When Mg/Ta co-substituted wurtzite AlN with cation-site fractions of 16.7% Mg and 8.33% Ta (film orientation (0001), biaxial strain 0%, one Al₃₆Mg₈Ta₄N₄₈ SQS, switching path: uniform, via layered hexagonal) is calculated with LDA (remark: not checked against measurements), the switching barrier is 281.9 meV per formula unit, the energy of the reversed state relative to the start, with the dopants left in place is 6.4 meV per formula unit and the spontaneous polarization (half the charge switched along c) is 127.8 μC/cm².